Computed values

crystal & space group & system & theory & remark & result & experiment \\
\hline
Al₇Cd & P2/m & Zn atom occupying an Al lattice site (ZnAl) (site 4 of 5), 2.38% Zn doping & DFT (PBE) & - & lattice parameter a 4.977 angstrom; b lattice parameter 2.876 angstrom; c-axis lattice parameter 9.867 angstrom; average bond length at the dopant site (12 nearest neighbors) 2.883 angstrom; change in cell volume per atom -0.034 % & - \\
Ga2AlAs3 & Cmc21 & - & DFT (PBEsol) & - & bulk modulus B0 71 GPa & - \\
AlO₄ScZn & R3m & (112̄0) surface, 4.8 Å slab & MACE-MPA-0 (machine-learned potential) & - & surface energy σ 1.23 J/m² & - \\
InGaSSe & P-6m2 & - & SevenNet-0+D3(BJ) (machine-learned potential) & - & Hill-averaged shear modulus GH 15.87 GPa; Young's modulus (Voigt–Reuss–Hill average) 41.28 GPa; second-order elastic constant C11 81.60 GPa; second-order elastic constant C12 31.35 GPa; second-order elastic constant C13 12.23 GPa; second-order elastic constant C33 50.55 GPa & - \\
ordered Hf₀.₆Zr₀.₄N & C2/m & neutral N monovacancy (VN) (next to 5 Hf and 1 Zr), vs. pure elements, 30 atoms/cell & PET-OMAD-S (machine-learned potential) & - & formation energy 3.45 eV & - \\
AuCu2Al & Pmmm & (110) surface, 6.6 Å film & revPBE & - & DOS near EF (about ±0.2 eV) 0.358 states/eV per atom & - \\
WS2 & P63/mmc & sheet, 2 layers & DFT (PBE) & - & mh* (harmonic average over directions) 0.883 m₀ & - \\
Hf2GeSiO8 & I-4 & - & HSE06@PBE & - & calculated largest Eg near the Fermi energy 6.366 eV; calculated energy of the lowest unoccupied state relative to the highest occupied state 6.366 eV & - \\
O₄PbSn₃ & I4mm & - & DFT-LDA & - & E_form -1.50 eV atom⁻¹ & - \\
WMoO6 & P4mm & N substituting for O (next to 1 W), 16.7% N & DFT (PBE) & - & net magnetic moment of the simulation cell (spin only) 1 Bohr magnetons; largest on-site spin moment 0.224 Bohr magnetons & - \\
CeLaO₂Te & I4mm & - & DFT (PBE) & doubtful & DOS near EF (about ±0.2 eV) 1.823 states/eV per atom & - \\
Br₃CsPb & I4/mcm & (100) surface, 7.9 Å slab & DFT (PBE) & doubtful: it includes the strain energy of another functional's geometry & surface energy σ 0.11 J/m² & - \\
ordered Hf₀.₅Zr₀.₅Se₂ & C2/m & sheet, 1 layer thick & optB88-vdW & - & ionization potential (IP) 5.90 eV & - \\
ilmenite-type LiO₃Ta & - & (0001) surface, 19.3 Å slab & DFT (PBEsol) & - & calculated energy gap 4.42 eV & bulk LiO3Ta (R3c): band gap = 4.7 eV \\
HfSnW2O10 & Cm & - & HSE06@PBE & - & calculated energy gap 2.33 eV & - \\
ordered Hf₀.₅Ti₀.₅Si₂ & Amm2 & - & DFT (r2SCAN) & - & DOS near EF (about ±0.4 eV) 0.243 states/eV per atom & - \\
BrClTi & P4/nmm & (100) surface, 11.5 Å slab & TPSS & - & calculated energy gap 1.02 eV & - \\
fluorite CdF₂ & Fm3̄m & (111) surface, 6.3 Å slab & DFT (PBE) & - & calculated energy gap 3.19 eV & bulk CdF2 (cubic fluorite, Fm-3m): band gap = 8.0 eV \\
double perovskite Cl₆Cs₂NaSc & - & La atom occupying a Sc lattice site (LaSc), 1 of 4 replaced & HSE03 & - & calculated largest Eg near the Fermi energy 5.376 eV; calculated energy of the lowest unoccupied state relative to the highest occupied state 5.376 eV & - \\
AsO₅Ta & P4/nmm & - & DFT (PBE) & - & lattice parameter a 6.817 angstrom; c-axis lattice parameter 3.990 angstrom & - \\
GeSb₂Te₄ & R3m & sheet, 1 layer thick & hybrid DFT (HSE06) & - & calculated minimum vertical band gap 0.747 eV & - \\
rutile MnF2 & P42/mnm & - & DFT (PBEsol) & not the ground state & largest on-site spin moment 4.181 Bohr magnetons & ordered moment = 5 μB (rutile, for Mn) \\
α-cristobalite O₂Si & P4₁2₁2 & neutral interstitial H (Hᵢ), 24-atom host supercell & AM05 & - & net magnetic moment of the simulation cell (spin only) 1 Bohr magnetons; largest on-site spin moment 0.883 Bohr magnetons & - \\
rock-salt BaO & - & (001) surface, 11.0 Å slab & WC & - & ionization potential (IP) 2.44 eV & BaO (Fm-3m): ionisation energy = 5 eV (photoemission threshold) \\
SnGeSi6 & R3m & neutral Sn vacancy, 32-atom cell, from the pure elements & AM05 & doubtful: it includes the strain energy of another functional's geometry & formation energy 3.15 eV & - \\
ordered NbAs₀.₅P₀.₅ & Imm2 & - & DFT-LDA & doubtful: it includes the strain energy of another functional's geometry & E_form -0.92 eV atom⁻¹ & - \\
Al₂NiRu & P4/mmm & - & DFT (r2SCAN) & - & E_form -0.74 eV atom⁻¹ & - \\
Ga₂GeO₇Si & Cm & (010) surface, 4.1 Å slab & DFT (PBE) & doubtful: it includes the strain energy of another functional's geometry & surface energy σ 1.35 J/m² & - \\
ordered LiZnSb₀.₂₅P₀.₇₅ & P4̄3m & - & DFT (PBEsol) & - & E_form -0.46 eV atom⁻¹ & - \\
W & - & (110) surface, 9.0 Å slab & SevenNet-l3i5 (machine-learned potential) & - & surface energy σ 3.24 J/m² & W (Im-3m): mean surface energy = 2.765 J/m² \\
GeBrI & P3m1 & - & rev-vdW-DF2 & - & calculated energy gap 2.05 eV & - \\
alpha-cristobalite GeO₂ & - & (001) surface, 9.1 Å slab & DFT (PBE) & - & surface energy σ 1.36 J/m² & - \\